Computed values

Q: What does perturbation theory (r²SCAN) give for rhombohedral PbSiO₃ (space group R-3)?
A: The ε∞ (AMSET input) is 4.1.

Task: estimate the perturbation theory (r²SCAN) result for Ag2GaAlO4 (space group P-3m1) (temperature: 300, bands: hse06, carriers: holes, doping: 19).
Answer: ε∞ (AMSET input) 5.4